DFT results

| Compound | Case | Method | Remark | per-cell infrared absorption intensity for light polarized normal to the surface [km/mol] |
|---|---|---|---|---|
| a-SiO2 surface at a coverage of 4.1 OH/nm² | band of the symmetric C-H stretch of CH3 bonded to Si (2 modes per cell) at the reacting site after the step O-H* + SiMe3(NC4H8) → O-SiMe2(NC4H8)* + CH4, supercell cross-section 1.5 nm² | r2SCAN+rVV10 | not checked against measurements; one small patch, and a learned potential made the glass; the product may have lower forms | 0.9 |